r2SCAN run on Mo3Hf2Si [P63/mmc] finished: electronic DOS at the Fermi energy = 0.70 per eV per atom
r2SCAN run on ordered Ba0.25Sr0.75Pd2 [R3m] finished: small-sphere absorption in water over the 400–700 nm range = 19 μm²/μm³, small-sphere absorption in water over the 700–1350 nm range = 4.4 μm²/μm³
r2SCAN run on Cu2Te2O5Br2 [P-4] finished: ΔH_f = -0.85 eV atom⁻¹
r2SCAN run on antiperovskite BiMg3N finished: principal EFG component V_zz at the Mg site = -3.65 ×10²¹ V/m², asymmetry parameter η of the Mg EFG tensor = 0.00, abs(C_Q) for Mg = 17.5 MHz, highest nuclear quadrupole resonance frequency of magnesium = 5.26 MHz, principal EFG component V_zz at the Bi site = 0.00 ×10²¹ V/m², principal EFG component V_zz at the N site = 0.00 ×10²¹ V/m²
r2SCAN+U run on CoTi4P6O24 [R-3] finished: oxygen 2p occupation number per atom = 5.0, centroid of the occupied O 2p PDOS (E_VBM = 0) = -3.05 eV
r2SCAN+U run on Li5PuO5 [C2/m] finished: plutonium 6d occupation number per atom = 1.7, centroid of the occupied Pu 6d PDOS (E_VBM = 0) = -3.60 eV, plutonium 5f occupation number per atom = 4.7, centroid of the occupied Pu 5f PDOS (E_VBM = 0) = -1.51 eV, oxygen 2p occupation number per atom = 5.0, centroid of the occupied O 2p PDOS (E_VBM = 0) = -2.40 eV
r2SCAN+rVV10 run on USrRb2S4 [P2/m] finished: average volume of rubidium atoms by Bader partitioning = 28.4 Å3, average volume of strontium atoms by Bader partitioning = 18.7 Å3, average volume of uranium atoms by Bader partitioning = 20.4 Å3, average volume of sulfur atoms by Bader partitioning = 34.5 Å3
r2SCAN run on Sr3O2F [Cmcm] finished: Bader partial charge averaged over Sr sites = 1.35 e, Bader partial charge averaged over O sites = -1.57 e, Bader partial charge averaged over F sites = -0.91 e
r2SCAN run on ReLaBa2O6 [Fm-3m] finished: volume scaling exponent of the magnetic moment = 0.07, bulk modulus (K) = 139 GPa
r2SCAN+rVV10 run on MnYSrSe4 [P21/m] finished: principal EFG component V_zz at the Mn site = 5.71 ×10²¹ V/m², asymmetry parameter η of the Mn EFG tensor = 0.22, abs(C_Q) for Mn = 45.6 MHz, highest nuclear quadrupole resonance frequency of manganese = 13.5 MHz
r2SCAN+rVV10 run on La3Sb [Pm-3m] finished: average volume of lanthanum atoms by Bader partitioning = 27.8 Å3, average volume of antimony atoms by Bader partitioning = 39.6 Å3
r2SCAN+rVV10 run on TcBaTl2I8 [P-1] finished: principal EFG component V_zz at the Tl site = -5.73 ×10²¹ V/m², asymmetry parameter η of the Tl EFG tensor = 0.66, principal EFG component V_zz at the Ba site = -10.5 ×10²¹ V/m², asymmetry parameter η of the Ba EFG tensor = 0.87, abs(C_Q) for Ba = 60.2 MHz, highest nuclear quadrupole resonance frequency of barium = 33.7 MHz
r2SCAN+rVV10 run on Rb3NaTh2S6 [C2/m] finished: rubidium 4p occupation number per atom = 6.0, centroid of the occupied Rb 4p PDOS (E_VBM = 0) = -9.69 eV, thorium 6d occupation number per atom = 2.2, thorium 5f occupation number per atom = 0.6, centroid of the occupied Th 5f PDOS (E_VBM = 0) = -0.51 eV, sulfur 3p occupation number per atom = 4.9
r2SCAN run on Mn3Pr2Sb4S12 [P-1] finished: praseodymium 5d occupation number per atom = 1.8, manganese 3d occupation number per atom = 5.3, centroid of the occupied Mn 3d PDOS (E_VBM = 0) = -2.79 eV, antimony 5s occupation number per atom = 1.9, centroid of the occupied Sb 5s PDOS (E_VBM = 0) = -8.41 eV, antimony 5p occupation number per atom = 2.3
r2SCAN run on Cu2NiSnS4 [C2] finished: worst-axis ρ_0λ = 624 ×10⁻¹⁶ Ω m²
r2SCAN run on NiMg2CaBa [P4/mmm] finished: ΔH_f = -0.02 eV atom⁻¹
r2SCAN run on GaNi3Mg2 [P63/mmc] finished: Drude plasma energy ħΩ_p = 4.74 eV, rms band velocity at the Fermi level = 5.10 ×10⁵ m/s, interconnect figure of merit ρλ = 11.5 ×10⁻¹⁶ Ω m², ω_p,min = 3.51 eV, Drude plasma energy (maximum over directions) = 6.53 eV, ρλ product along the best axis = 6.19 ×10⁻¹⁶ Ω m²
r2SCAN run on olivine-type TbNaGeO4 finished: ratio of bulk modulus to shear modulus = 2.03, compressional wave velocity = 5.42 km/s, transverse speed of sound = 2.96 km/s, mean sound speed = 3.30 km/s, Debye temperature (Θ_D) = 408 K, glass limit of κ_lat = 1.1 W/m-K
r2SCAN run on U5Ge4 [P63/mcm] finished: closest U–Ge contact distance = 2.91 Å, d_NN(U–U) = 3.00 Å
r2SCAN run on PdNi6V [P4/mmm] finished: single-crystal elastic constant C11 = 345 GPa, single-crystal elastic constant C12 = 118 GPa, single-crystal elastic constant C13 = 189 GPa, single-crystal elastic constant C33 = 264 GPa, single-crystal elastic constant C44 = 129 GPa, single-crystal elastic constant C66 = 59.9 GPa
r2SCAN run on ZnPt3La3 [Cmcm] finished: Bader partial charge averaged over La sites = 1.46 e, Bader partial charge averaged over Pt sites = -1.49 e, Bader partial charge averaged over Zn sites = 0.08 e
r2SCAN+rVV10 run on Bi4La5Se [Immm] finished: bulk modulus B_0 = 56 GPa
r2SCAN shifted to the HSE06 gap run on TiLi11P5 [Cm] finished: calculated onset energy in excess of the band gap E_g = 0.45 eV, E_onset (direct absorption, α = 10/μm) = 2.16 eV, direct optical absorption coefficient α at λ = 589 nm = 6.9 per μm, ideal solar cell efficiency η (thickness L = 0.5 μm, direct absorption) = 19.3 %
r2SCAN run on Al2Pt9Ti [P4/mmm] finished: calculated SOC-corrected band gap = 0.00 eV